DFT results

- Cu<sub>2</sub>HgGeSe<sub>3</sub>Te (No. 8): r2SCAN density of states within about 0.4 eV of the Fermi level 0.117 states/eV per atom, highest zone-centre vibration of the computed cell 253.8 cm⁻¹
- In<sub>2</sub>Al<sub>5</sub>P<sub>3</sub>Sb<sub>4</sub> (No. 160): r2SCAN (remark: doubtful: the gap is so narrow that the bands may be inverted) hole mass (harmonic mean over directions) 0.217 m_e